{"formula": "tetragonal AgCu2MnSe4", "sg": "I-42m, #121", "case": "Pb-for-Mn substitution (Pb_{Mn}), sublattice concentration 1/4", "xc": "PBEsol+DMFT", "largest persistent d-electron local moment in the paramagnet [Bohr magnetons]": 3.859, "max. instantaneous d moment [Bohr magnetons]": 4.012}
{"formula": "hexagonal IrZnGa", "sg": "P-62m, #189", "case": "neutral vacancy on the Ga sublattice (V_{Ga}), calculated in a cell of 27 atoms", "xc": "PBEsol", "near-Fermi-level density of states (DOS, window half-width ≈ 0.4 eV) [states/eV per atom]": 0.379}